First-principles data

harmonic transition-state theory on r2SCAN+rVV10//rev-vdW-DF2 run on the reaction (CH3)2NNH2* → CH3N(CH2)NH2* + H* on Rh(111) precovered with 1.9 (Cp) per nm², 1.57 nm² cell (remark: the same calculation in rev-vdW-DF2 missed its lab check on clean surfaces' barriers; any barrier to entering the layer is left out; the slab's lower magnetic state isn't used; may be too fast, as any rise to the separated fragments isn't counted) finished: log10 of the reaction probability per collision from the gas (300 °C, if the layer doesn't block it) = 0.0
harmonic transition-state theory on r2SCAN+rVV10//rev-vdW-DF2 run on reaction Ru(PhEt)(chd)* → Ru(cyclo[CH2CHCHCHCHCH])(PhEt)* + H* on Ru(10-15) precovered with 11.8 H per nm², 1.69 nm² cell, PhEt: ethylbenzene, chd: 1,3-cyclohexadiene (remark: the same calculation in rev-vdW-DF2 missed its lab check on clean surfaces' barriers; the barrier may be too low, as DFT didn't follow the whole path; any barrier to entering the layer is left out; may be too fast, as any rise to the separated fragments isn't counted) finished: log10 of the reaction probability per collision from the gas (300 °C, if the layer doesn't block it) = 0.0
harmonic transition-state theory on optB88-vdW//rev-vdW-DF2 run on the reaction MoO2Cl2* → MoO2Cl* + Cl* on Mo(110) precovered with 7.1 CO per nm², 1.12 nm² cell (remark: the same calculation in rev-vdW-DF2 missed its lab check on clean surfaces' barriers; may be too fast, as any rise to the separated fragments isn't counted) finished: log10 of the reaction probability per collision from the gas (300 °C, if the layer doesn't block it) = 0.0
harmonic transition-state theory on optB88-vdW//rev-vdW-DF2 run on reaction Ir(EtCp)(cod)* → Ir(cod)* + (EtCp)* on Ir(211) precovered with 5.5 H per nm², 1.82 nm² cell, cod: 1,5-cyclooctadiene (remark: the same calculation in rev-vdW-DF2 missed its lab check on clean surfaces' barriers; the barrier may be far too high, as the path may not begin at the reactant's lowest pose; any barrier to entering the layer is left out; DFT didn't follow the whole path; may be too fast, as any rise to the separated fragments isn't counted) finished: log10 of the reaction probability per collision from the gas (300 °C, if the layer doesn't block it) = -0.5